Calculated properties

With rev-vdW-DF2, we obtain for solid C4H16B2N2 (SMILES C[N+]1(C)[BH2-][N+](C)(C)[BH2-]1) (molecular solid, space group: P1̄, formula units per primitive cell: 1) a mean B–N bond distance of 1.606 angstrom, a closest approach of boron and hydrogen atoms in different molecules of 2.87 angstrom, a nearest H–H distance between neighbouring molecules of 2.41 angstrom and a closest approach of carbon and hydrogen atoms in different molecules of 3.09 angstrom.